DFT results

crystal & case & theory & remark & result \\
\hline
hydroxylated α-Al2O3(0001), with 15.3 bridging OH per nm² & B atom (bonded to 3 Cl, and to O of the surface) of intact adsorbed BCl3, coverage 0.73 per nm² & r2SCAN ΔSCF on r2SCAN+rVV10 geometries & its lab check passed, but had no case like this; a bond of the surface opens & core-level B 1s binding energy (from the vacuum level of the adsorbate-free surface, calibrated to one measured line) 197.41 eV \\
clean, distorted cubic TaN(100) surface & B atom (in B2H6; bonded to 4 H, and to Ta of the surface) of reacted B2H6 (rearranged), coverage 0.65 per nm² & RPBE ΔSCF on r2SCAN+rVV10 geometries & its lab check passed, but had no case like this; the thin slab distorts; the surface is metastable, as it has a lower form; the slab is probably too thin, so it may be 0.4 eV off; other products may be lower & core-level B 1s binding energy (from the Fermi level, calibrated to one measured line) 189.90 eV \\
α-quartz SiO2(0001) with 9.7 geminal silanols per nm² & B atom (bonded to 3 F, and to O of the surface) of intact adsorbed BF3, coverage 0.70 per nm² & PBEsol ΔSCF on r2SCAN+rVV10 geometries & its lab check passed, but had no case like this & core-level B 1s binding energy (from the vacuum level of the adsorbate-free surface, calibrated to one measured line) 200.13 eV \\
bare GaN(10-10) & B atom (in BCl2; bonded to 2 Cl, and to N of the surface) of reacted BCl3 (split into BCl2 (on N) and Cl (on Ga)), coverage 1.01 per nm² & HSE06 ΔSCF on r2SCAN+rVV10 geometries & its lab check passed, but had no case like this; other products may be lower; less sure, as electrons probably drifted into a level that the hole pulls down & core-level B 1s binding energy (from the vacuum level of the adsorbate-free surface, calibrated to one measured line) 197.68 eV \\
adsorbate-free Ir (111) facet & B atom (bonded to 3 Cl, and to Ir of the surface) of intact adsorbed BCl3, coverage 0.98 per nm² & RPBE ΔSCF on r2SCAN+rVV10 geometries & its lab check passed, but had no case like this; at best metastable, as a reacted form is lower & core-level B 1s binding energy (from the Fermi level, calibrated to one measured line) 191.11 eV \\
hydroxylated m-HfO$_2$(-111) with terminal and bridging OH coverages of 2.3 and 2.3 nm⁻² & B atom (bonded to 4 H and B; one of 2 alike) of intact adsorbed B2H6, coverage 0.76 per nm² & r2SCAN ΔSCF on r2SCAN+rVV10 geometries & its lab check passed, but had no case like this; at best metastable, as a reacted form is lower & core-level B 1s binding energy (from the vacuum level of the adsorbate-free surface, calibrated to one measured line) 195.57 eV \\
(2×1)-reconstructed Si(100) surface with one Si–NH$_2$ and one Si–H per dimer, all Si–NH$_2$ on the same side of the row & B atom (bonded to 3 Cl, and to N of the surface) of intact adsorbed BCl3, coverage 0.85 per nm² & PBEsol ΔSCF on r2SCAN+rVV10 geometries & its lab check passed, but had no case like this & core-level B 1s binding energy (from the vacuum level of the adsorbate-free surface, calibrated to one measured line) 196.90 eV \\
bare C54-TiSi2(001) & B atom (in B2H6; bonded to 3 H, and to Si and Ti of the surface) of reacted B2H6 (rearranged), coverage 0.64 per nm² & r2SCAN ΔSCF on r2SCAN+rVV10 geometries & its lab check passed, but had no case like this; the thin slab distorts; the surface is metastable, as it has a lower form; other products may be lower & core-level B 1s binding energy (from the Fermi level, calibrated to one measured line) 188.79 eV \\
clean Si-Co-Si trilayer-terminated CoSi$_2$(111) & B atom (in BF2; bonded to 2 F, and to Co of the surface) of reacted BF3 (split into BF2 (on Co) and F (on Si)), coverage 0.91 per nm² & RPBE ΔSCF on r2SCAN+rVV10 geometries & its lab check passed, but had no case like this; other products may be lower & core-level B 1s binding energy (from the Fermi level, calibrated to one measured line) 191.58 eV \\
gaseous trimethoxyborane (B(OMe)3) & B atom (bonded to 3 O), isolated molecule & r2SCAN ΔSCF on r2SCAN+rVV10 geometries & - & core-level B 1s binding energy (from the vacuum level, calibrated to one measured line) 197.83 eV; core-level B 1s binding-energy shift (relative to B bonded to 3 Cl in gaseous BCl3) -2.15 eV; initial-state part of the B 1s shift (relative to B bonded to 3 Cl in gaseous BCl3) -2.92 eV; final-state (screening) part of the B 1s shift (relative to B bonded to 3 Cl in gaseous BCl3) 0.77 eV \\
adsorbate-free Mo (110) facet & B atom (in BCl2; bonded to 2 Cl, and to 3 Mo of the surface) of the adsorbed product of the step BCl3 → BCl2* + Cl*, coverage 0.89 per nm² & PBEsol ΔSCF on r2SCAN+rVV10 geometries & its lab check passed, but had no case like this; the product may have lower forms & core-level B 1s binding energy (from the Fermi level, calibrated to one measured line) 190.04 eV \\
amorphous InGaZnO$_4$ surface at a coverage of 6.9 OH per nm² & B atom (in B2H5; bonded to 3 H and B, and to O of the surface) of reacted B2H6 (split into B2H5 (on O) and H (on Ga)), coverage 0.86 per nm² & r2SCAN ΔSCF on r2SCAN+rVV10 geometries & its lab check passed, but had no case like this; one small patch, and a learned potential made the glass; the surface is metastable, as it has a lower form; other products may be lower & core-level B 1s binding energy (from the vacuum level of the adsorbate-free surface, calibrated to one measured line) 196.63 eV \\